Calculated properties

cubic HfS [#225]
functional: r2SCAN
E_form: -1.24 eV per atom

orthorhombic Y2Te5 [#63]
functional: HSE06
E_form: -1.19 eV per atom

tetragonal Ta2CoB2 [#127]
functional: r2SCAN
E_form: -0.70 eV per atom

trigonal Hf13Ti26C26N [#143], spin-unpolarized
functional: r2SCAN
E_form: -0.90 eV per atom